Simulation summary

rev-vdW-DF2 predicts that CH3C(O)CC(CH3)O adsorbed on Mo(110) precovered with 11.4 O per nm² (1.75 nm² cell) (remark: this method missed its lab check on clean surfaces; the layer has a lower arrangement that the search missed; the clean surface's cell may differ in width) has a change in E_ads with respect to the pristine surface (positive = less strongly bound) of 1.37 eV.